Crystal, Symmetry, System, lab value, Method, Remark, Defect formation energy [eV]
tungsten carbide WC, P6̄m2, "neutral vacancy on the C sublattice, Δμ_C = 0 relative to the pure element", -, r2SCAN+rVV10 on rescaled r2SCAN geometries, not checked against measurements, 2.63
intermetallic CoAl, Pm3̄m, "neutral vacancy on the Al sublattice, Δμ_Al = 0 relative to the pure element", -, RPBE on rescaled r2SCAN geometries, "not checked against measurements; run without spin, though r2SCAN would give the crystal moments", 2.81
IrAl, Pm-3m, "neutral Al vacancy, removed Al referred to the pure element", -, r2SCAN+rVV10 on rescaled r2SCAN geometries, "not checked against measurements; the real crystal is probably full of vacancies, unlike this ideal one", 1.49
zirconium boride ZrB₂, P6/mmm, "neutral vacancy on the Zr sublattice, Δμ_Zr = 0 relative to the pure element", -, PBEsol on rescaled r2SCAN geometries, not checked against measurements, 5.70
V2AlC, P63/mmc, "neutral Al vacancy, removed Al referred to the pure element", -, r²SCAN, not checked against measurements, 3.03
TiB2, P6/mmm, "neutral Ti vacancy, removed Ti referred to the pure element", -, r²SCAN, not checked against measurements, 5.18
MoP, P-6m2, "neutral Mo vacancy, removed Mo referred to the pure element", -, PBEsol on rescaled r2SCAN geometries, not checked against measurements, 2.40
iridium oxide IrO₂, P4₂/mnm, "neutral vacancy on the O sublattice, Δμ_O = 0 relative to the pure element", -, r²SCAN, not checked against measurements, 3.60
nickel silicide Ni₃Si, Pm3̄m, "neutral vacancy on the Ni sublattice, Δμ_Ni = 0 relative to the pure element", -, RPBE on rescaled r2SCAN geometries, not checked against measurements, 1.45
Ni, Fm3̄m, "neutral vacancy, FM spin configuration", "Ni (Fm-3m): vacancy formation energy = 1.6 eV (monovacancy formation enthalpy, quenching)", RPBE, not checked against measurements, 1.36
tantalum aluminum carbide Ta₂AlC, P6₃/mmc, "neutral vacancy on the C sublattice, Δμ_C = 0 relative to the pure element", -, PBEsol on rescaled r2SCAN geometries, not checked against measurements, 2.27
NbC, Fm-3m, "neutral C vacancy, removed C referred to the pure element", -, RPBE on rescaled r2SCAN geometries, "not checked against measurements; the defect's cell may have distorted, which slightly raises its energy", 0.03